Calculated properties

Within DD-RSH-CAM+SOC, CH6N3O4Re (P-1) (P = 4 GPa) is found to have a calculated energy band gap of 6.18 eV. In experiments on Ba1 Bi2 O6 (P-31m), the optical gap is 1.93 eV (diffuse reflectance). Ba1 Bi2 O6 (C2/c) was studied in hybrid DFT (HSE06), where its calculated smallest valence-to-conduction band gap at the same k-point equals 2.464 eV. Within DFT (LDA), Au1 Ni6 Rh1 (P4/mmm) is found to have a calculated energy band gap of 0.00 eV. U4Te3O4 (I4/mmm) (+1.5% uniaxial strain along [001]) was studied in optPBE-vdW (remark: doubtful), where its DOS near EF (about ±0.4 eV) equals 1.694 states/eV per atom and its degree of spin polarisation around EF equals 95.28 %.